Calculated properties

Measurements on Ag3AsS3 (R3c) find an electronic permittivity of 6.3 (proustite, along c, 295 K). At the r2SCAN level, proustite Ag₃AsS₃ shows an electronic contribution to the dielectric constant from r2SCAN of 7.96.

According to HSE06, Nb₂TaRbO₈ (space group P2/c, monoclinic) has a computed E_g^dir of 5.11 eV.